crystal & system & theory & remark & highest occupied level of the slab's upper half (relative to vacuum) [eV] & lowest unoccupied level of the slab's upper half (relative to vacuum) [eV] \\
\hline
4H-SiC(11$\bar{2}$0) with 1.9 F per nm² adsorbed onto the initially bare surface & 1.07 nm² cell & r2SCAN+rVV10 & this method missed its lab check on level shifts & -5.94 & -5.15 \\